Compound	Symmetry	System	Functional	Remark	Result	measured
1T-niobium diselenide	-	uniaxial [11̄00] strain of -0.75%	rVV10	-	unit cell dimension a 3.506 Å; cell length c 6.340 Å; mass per unit volume 6.143 g/cm^3; mean NN distance 2.637 Å; minimum distance from Se to its nearest neighbors 2.637 Å; longest Se–X distance (X = first-shell neighbor) 2.640 Å	unstrained NbSe2 (1T, P-3m1): a = 3.53, c = 6.29 Å; unstrained NbSe2 (2H, P63/mmc): density = 6.3 g/cm³
B2NP	P3m1	-	SCAN	-	mean atomic volume 8.7 Å^3/atom	-
Hf2RhAu3	P4mm	+0.5% uniaxial strain along [110]	HSE06 hybrid DFT	-	mean atomic volume 17.8 Å^3/atom	-
Zr2CrFe3	R-3m	-	SevenNet-0 (machine-learned potential)	not the ground state	enthalpy of formation -0.27 eV/atom	-
CdCu₂O₈V₂Zn	C2/m	+3% isotropic strain within the (001) plane	r2SCAN meta-GGA	-	unit cell dimension a 9.054 Å; b 5.978 Å; cell length c 6.244 Å; mass per unit volume 5.255 g/cm^3; mean NN distance 1.827 Å; minimum distance from Zn to its nearest neighbors 2.136 Å	-
CuHfPdPt	I4̄m2	-	GGA-PBEsol	-	enthalpy of formation -0.77 eV/atom	-
BiBr₆K₂Li	R3̄	using the LiK₂BiCl₆ cell parameters	GGA-PBEsol	-	lowest optical-branch frequency at the BZ center (negative for an imaginary mode) 11.65 cm-1	-
As₄BeMgSn₂	I4̄2m	-	HSE06 hybrid DFT	-	calculated lowest direct bandgap 0.917 eV; mh* (harmonic average over directions) 0.165 mₑ	-
PbSSeSn	R3̄m	-3% (0001) biaxial strain, out-of-plane dimension fixed	HSE06 hybrid DFT	-	strain energy Es 20.14 meV per atom; mean in-plane stress (negative in compression) -3.978 GPa	-
GaAlAsSb	Pmm2	-	LAK	-	mean atomic volume 27.2 Å^3/atom	-
O₄Sr₃V	P2/c	-	HSE06 hybrid DFT	-	lowest optical-branch frequency at the BZ center (negative for an imaginary mode) 95.20 cm-1	-
CdIn₂O₆Zn₂	R3m	-	HSE06 hybrid DFT	-	calculated energy gap 2.06 eV	-